At the r2SCAN on HSE06 geometries level, Ni_B in BN in F-43m (charge -1, spin 1, about Cs symmetry, nucleus: B with 4 N at 1.50 to 1.59 Å, 2.54 Å from the atom with the most spin, mean of 2 alike) shows a quadrupole coupling eQVzz/h of ¹¹B of -0.61 MHz and a net spin on the atom (in its Voronoi cell) of 0.007 electrons.